According to r²SCAN+rVV10, the reaction O-[C6H15Si]* + MoCl5 → O-MoCl4* + [C6H15Si]Cl at a full inhibitor layer of (tert-butyl)(dimethylamino)dimethylsilane (bound by SiMe2(tBu)(NMe2) + H* → SiC6H15* + C2H7N; 2.1 per nm²), less one molecule per cell, on amorphous SiO2 with 4.1 OH per nm² (1.45 nm² cell) (remark: one patch of a glass that a learned potential made; the slab has a lower form) has a Bader charge of the reacting O atom at the transition state of -1.45 e, a Bader charge of the reacting Si atom at the transition state of 2.72 e, a Bader charge of the reacting Mo atom at the transition state of 2.22 e and a Bader charge of the reacting Cl atom at the transition state of -0.55 e.